{"formula": "TeSe3O", "sg": "P1, triclinic", "xc": "r2SCAN's bands fitted to HSE06's (with spin-orbit coupling)", "band-gap energy of the bands employed, from HSE06 with spin-orbit coupling (SOC) [eV]": 1.70}
{"formula": "Cd6Sc5Li", "sg": "Immm, orthorhombic", "xc": "r2SCAN", "V/N [Å3/atom]": 21.3}
{"formula": "K2GeSi6O15", "sg": "Cc", "xc": "r2SCAN", "formation energy [eV atom⁻¹]": -2.80}
{"formula": "IrZr6Sb2", "sg": "P-62m, hexagonal", "xc": "r2SCAN", "density [g cm⁻³]": 8.30, "decomposition energy (negative if stable) [meV per atom]": -35, "cohesive energy [eV atom⁻¹]": 5.94, "total DOS at the Fermi energy [per eV per atom]": 0.62}
{"formula": "In3Se4", "sg": "R-3m, rhombohedral", "xc": "r2SCAN", "spectral bandwidth of optical hyperbolicity [eV]": 0.74, "CIELAB chroma": 6, "CIELAB L*": 63, "red–green coordinate a*": -4, "b* value": -5, "plasma energy (minimum over polarisation directions) [eV]": 1.32}
{"formula": "NaSr3NbO6", "sg": "R-3c", "case": "(11-20) surface", "xc": "r2SCAN+rVV10", "ionization potential (IP) [eV]": 3.84}
{"formula": "DyTiSbO6", "sg": "P312", "xc": "HSE06", "remark": "4f levels left out", "calculated lowest direct bandgap [eV]": 4.88, "calculated electronic band gap Eg with SOC included [eV]": 4.71}
{"formula": "GaV4C3", "sg": "P63/mmc, hexagonal", "xc": "r2SCAN", "density [g cm⁻³]": 6.22, "decomposition energy (negative if stable) [meV per atom]": 0, "cohesive energy [eV atom⁻¹]": 6.15, "total DOS at the Fermi energy [per eV per atom]": 0.36}
{"formula": "SnSc2Sb", "sg": "Cmcm, orthorhombic", "xc": "r2SCAN, from the Fermi surface", "mean plasma frequency [eV]": 2.58}
{"formula": "Mg3(BO3)2 (magnesium orthoborate)", "sg": "Pnnm, orthorhombic", "xc": "HSE06", "net spin moment [μB/atom]": 0.00}
{"formula": "Pd3S4", "sg": "R-3m, rhombohedral", "xc": "optB86b-vdW", "net spin moment [μB/atom]": 0.00}
{"formula": "CdBeS2", "sg": "I-42d", "case": "temperature: 300", "xc": "HSE06", "HSE06 lattice thermal conductivity κ_lat in the c direction at 300 K from the phonon Boltzmann equation [W/m·K]": 7.88}